Q: What does r2SCAN+rVV10 give for holmium sesquiselenide in No. 70?
A: The shear modulus is 31 GPa and the Young's modulus is 77 GPa.

Q: What does r2SCAN meta-GGA give for CaCu2Zn3 in No. 191?
A: The shear modulus is 40 GPa and the Young's modulus is 103 GPa.

Q: What does r2SCAN+rVV10 give for CrHgO6Te in No. 15?
A: The shear modulus is 38 GPa and the Young's modulus is 99 GPa.

Task: estimate the GGA-PBEsol result for Ba7PbW16O48 in C2/m.
Answer: shear modulus 43 GPa and Young's modulus 112 GPa

Task: estimate the r2SCAN meta-GGA result for AlIrLi2 in No. 216.
Answer: shear modulus 48 GPa and Young's modulus 124 GPa

Q: What does r2SCAN meta-GGA give for MgO3PbSn in No. 62 (non-spin-polarized)?
A: The shear modulus is 23.9 GPa and the Young's modulus is 57 GPa.

Q: What does r2SCAN+rVV10 give for Bi3InTe6 in R3m?
A: The shear modulus is 10 GPa and the Young's modulus is 27 GPa.

Q: What does r2SCAN meta-GGA give for BaGePd in No. 198?
A: The shear modulus is 21 GPa and the Young's modulus is 58 GPa.